{"formula": "w-AlN", "case": "Li(Al)-S(N) associate, charge 0, spin 1/2, about Cs symmetry, nucleus: Li with 3 N at 1.88 to 2.21 Å and 1 S at 2.17 Å, part of the defect, 2.21 Å from the atom with the most spin", "xc": "HSE06", "principal ⁷Li hyperfine value (smallest in size) [MHz]": 3.85, "principal ⁷Li hyperfine value (middle in size) [MHz]": -6.07, "principal ⁷Li hyperfine value (largest in size) [MHz]": -6.33}